* rhombohedral CsAcTeSe (space group R3m), -1% uniaxial strain along [11-20]: DFT-r2SCAN energy relative to the unstrained cell 0.522 meV/atom, uniaxial stress, positive in tension -0.392 GPa
* monoclinic Ag10InSn (space group C2/m): PET-OMat-S (machine-learned potential) shear modulus (Hill average) 16.96 GPa, Young's modulus (Hill average) 47.43 GPa, Poisson's ratio (Hill average) 0.399, longitudinal speed of sound in a polycrystal 3.219 km/s, transverse speed of sound in a polycrystal 1.322 km/s, elastic Debye temperature 167.8 K